When CaCrMnP2 [I-4m2, no. 119] is calculated with DFT (PBEsol), the net magnetic moment is 0.60 μB/atom.

When BaAuP [I4_1md, no. 109] is calculated with DFT (PBEsol), the elastic constant C44 is 33.90 GPa, the Poisson's ratio (Hill average) is 0.278, the longitudinal speed of sound in a polycrystal is 3.763 km/s, the transverse speed of sound in a polycrystal is 2.086 km/s and the elastic Debye temperature is 237.9 K.

We ran BEEF-vdW on Ru4Ni3PdP4 [P-43m] and found that its volume is 13.5 Å³/atom.

We ran DD-r2SCANH on In2Se5S [P1] (+2% uniaxial strain along [001]) and found that its calculated smallest direct gap is 1.669 eV.

We ran hybrid DFT (HSE06) on LuSeO3F [P2_1/m, no. 11] and found that its volume is 16.2 Å³/atom.

We ran DFT (PBEsol) on Sr3InO [Pm-3m, no. 221] and found that its Poisson's ratio (Hill average) is 0.317.

We ran GW (G₀W₀@PBE) on half-Heusler TiNiGe and found that its calculated smallest direct gap is 2.028 eV.

We ran SCAN+rVV10 on CsRb2InBr3Cl [Pm] and found that its energy of mixing from CsRb2InBr4 and CsRb2InCl4 in the P2/m structure is 4.698 meV/atom.

When NbTi5C3N3 [P4mm, no. 99] is calculated with PET-MAD-S 1.6 (machine-learned potential), the formation energy is -1.46 eV/atom.

We ran rev-vdW-DF2 on Ti2IrAl5 [C222, no. 21] (remark: doubtful: it includes the strain energy of another functional's geometry) and found that its formation energy is -0.47 eV/atom.

When AuCuAl2Te4 [I-42m, no. 121] is calculated with DFT (PBEsol), the elastic Debye temperature is 206.6 K.

When rock-salt thallium monoiodide is calculated with hybrid DFT (HSE06), the calculated smallest direct gap is 2.827 eV. In the lab, TlI (Cmcm) shows a band gap of 2.79 eV.

When Ta3W2Mo [P3m1, no. 156] is calculated with hybrid DFT (HSE06) (remark: doubtful: it includes the strain energy of another functional's geometry), the formation energy is -0.07 eV/atom.

We ran optB86b-vdW on MnPb2 [I4/mcm] and found that its density of states within about 0.2 eV of the Fermi level is 0.701 states/eV per atom and its largest spin moment on one atom is 3.583 μB.

We ran r2SCAN-L on V3Ir5 [Amm2, no. 38] and found that its calculated band gap is 0.00 eV.

We ran DFT (r2SCAN) on silver aluminium diselenide [P-4m2, no. 115] (-1.5% biaxial strain in the (001) plane) and found that its energy relative to the unstrained cell is 2.427 meV/atom and its mean in-plane stress, positive in tension is -1.056 GPa.

We ran DFT (LDA) on YPt2Al3 [P6/mmm, no. 191] and found that its volume is 16.9 Å³/atom.

We ran DFT (r2SCAN) on barium zinc oxide [P3_121, no. 152] (-2.4% uniaxial strain along [0001]) and found that its lattice constant a is 5.926 Å, its lattice constant c is 6.568 Å, its density is 5.853 g/cm³, its mean distance to the nearest neighbour is 2.105 Å, its shortest distance from Zn to its first shell of neighbours is 1.919 Å and its longest distance from Zn to its first shell of neighbours is 2.017 Å. Experimentally, unstrained BaZnO2 (hexagonal, distorted low-quartz type, P3121) has a = 5.927 Å.

When Nb2Os [P-3m1, no. 164] is calculated with SevenNet-l3i5 (machine-learned potential), the volume is 16.9 Å³/atom.

When TiInSb [P4/nmm, no. 129] is calculated with DFT (PBEsol), the phonon-limited resistivity at 300 K is 40.3 μΩ cm.

When GaAl2P3 [I-4m2, no. 119] (+2% biaxial strain in the (001) plane) is calculated with PBEsol+D3(BJ), the energy relative to the unstrained cell is 6.238 meV/atom and the mean in-plane stress, positive in tension is 2.448 GPa.

We ran hybrid DFT (HSE06) on K3NaSe2 [P-4m2, no. 115] (on the lattice of K3NaTe2) and found that its mean distance to the nearest neighbour is 3.448 Å and its mean distance from the Se site to its 8 nearest neighbours is 3.464 Å.

When Cs3ClBr2 [P-3m1, no. 164] is calculated with DFT (PBEsol), the bulk modulus is 13 GPa.

When Ba2Sb2O5 [P2_1/c, no. 14] is calculated with DFT (r2SCAN), the volume is 18.0 Å³/atom.

We ran DFT (PBEsol) on β-tritin tetranitride and found that its bulk modulus is 115 GPa. Experimentally, Sn3N4 (γ, spinel, Fd-3m) has a bulk modulus of 149 GPa (equation of state).

When KLiO [F-43m, no. 216] is calculated with DFT (PBEsol) (remark: doubtful), the hole mass (harmonic mean over directions) is 4.040 m_e.

We ran hybrid DFT (HSE06) on La2RhPd [P4/mmm, no. 123] and found that its calculated band gap is 0.00 eV.

When V8Se3S [I4mm] is calculated with DFT (r2SCAN), the density of states within about 0.4 eV of the Fermi level is 0.730 states/eV per atom.

When TiPtSSe3 [Pm, no. 6] (+1.5% biaxial strain in the (100) plane, other dimensions held) is calculated with PBEsol+DMFT, the largest lasting moment of a d shell in the paramagnet is 0.051 μB and the largest instantaneous moment of a d shell is 1.473 μB.

We ran hybrid DFT (HSE06) on AlRh6Si4 [P-6m2, no. 187] and found that its volume is 13.7 Å³/atom.

We ran DFT (r2SCAN) on K2Li2SnTe4 [C222, no. 21] and found that its formation energy is -0.93 eV/atom.

We ran r2SCAN+SOC on SrFeN [P4/nmm, no. 129] and found that its density of states within about 0.2 eV of the Fermi level is 0.252 states/eV per atom, its largest spin moment on one atom is 2.879 μB and its largest orbital moment on one atom, in size is 0.063 μB.